First-principles data

Within HSE06@PBE, ordered Ba0.5Ca0.5FCl (space group #166) is found to have a theoretical bandgap energy of 5.34 eV.

Fe2OS (space group #187) (at 10 GPa) was studied in DFT (r2SCAN), where its magnetic moment equals 1.26 Bohr magnetons per atom.